| Formula | Space group | Theory | Result |
|---|---|---|---|
| SrPt4In6 | I-42m | r2SCAN | shear modulus 47.4 GPa; Young's modulus 123 GPa; Poisson ratio 0.30; density 10.4 g/cm³; hydrostatic bulk modulus 101 GPa; universal anisotropy index 0.19 |
| LaO(NO3) | #59 | HSE06 | calculated band gap 4.22 eV |
| SrLa2YIr | #123 | r2SCAN | electrons per atom (filled shells, La 5d) 2.3; band centre from the Fermi level (filled shells, La 5d) -1.76 eV; electrons per atom (filled shells, La 4f) 0.2; band centre from the Fermi level (filled shells, La 4f) -1.96 eV; electrons per atom (filled shells, Y 4d) 1.8; band centre from the Fermi level (filled shells, Y 4d) -1.64 eV |
| Hf6ZnAl2 | #189 | r2SCAN | states at the Fermi level per eV per atom of its element (Hf 5d) 0.94; states at the Fermi level per eV per atom of its element (Zn 3d) 0.037; states at the Fermi level per eV per atom of its element (Al 3p) 0.23 |
| C13H11CuN3O2S | #2 | r2SCAN+rVV10 | hole mass (at 22° from [11−1]) 24 m_e; hole mass (at 9° from [1−10]) 50 m_e |
| LaCeMn2Sb2O2 | #99 | r2SCAN | mean electron mass 2.60 m_e |
| Sc2InIrO8 | #65 | r2SCAN | states at the Fermi level per eV per atom of its element (Sc 3d) 0.024; states at the Fermi level per eV per atom of its element (In 5s) 0.004; states at the Fermi level per eV per atom of its element (In 5p) 0.006; states at the Fermi level per eV per atom of its element (Ir 5d) 0.61; states at the Fermi level per eV per atom of its element (O 2p) 0.16 |
| ZrTi4Rh | #12 | r2SCAN | states at the Fermi level 0.86 per eV per atom |